Task: estimate the r²SCAN result for ordered Cd0.125Hg0.375Mg0.5S0.25Se0.75 (Cm) ([010] axis strained uniaxially by -2%).
Answer: directional harmonic mean hole mass ⟨1/mh*⟩⁻¹ 0.276 m_e, strain energy Es 1.590 meV/atom and axial stress under uniaxial loading (tensile positive) -0.925 GPa